DFT results

Calculations on the reaction Al(CH3)3(g) → Al(CH3)2* + CH3* (dissociative adsorption; Al(CH3)2 goes to the C atom and CH3 to the Si atom) at an atom of a step's edge and the lower terrace's nearest (bare C and bare Si) on otherwise H-terminated 4H-SiC(0001) with bilayer steps (2.62 nm² cell) with r²SCAN+rVV10 yield a length of the newly formed Al-C bond in the product of 2.02 Å and a length of the newly formed C-Si bond in the product of 1.89 Å.